{"formula": "BaTi(AsO₄)₂", "sg": "C2/m, no. 12", "xc": "r²SCAN", "ΔHf [eV per atom]": -2.29}
{"formula": "Lu₂InC", "sg": "P6₃/mmc, no. 194", "xc": "r²SCAN", "ΔHf [eV per atom]": -0.59}